When the band of the antisymmetric N-C stretch of CH3 bonded to N (mixed with the rock of CH3 bonded to N; the 3rd highest in wavenumber of 3 such; one mode per cell) at the reacting site after the step Hf-O-H* + SiH(NMe2)3 → Hf-O-SiH(NMe2)2* + HNMe2 (earlier: HfCl4 binds at O-H and loses Cl as HCl, then H2O replaces the grafted group's Cl with OH, releasing HCl (three times)) on alpha-cristobalite SiO2 (101) surface carrying 4.9 × 10¹⁴ single silanols/cm² (in-plane cell area of 1.6 nm²) is calculated with DFT-PBEsol (remark: not checked against measurements; the product may have lower forms), the infrared intensity per cell for polarization perpendicular to the surface is 8.5 km/mol.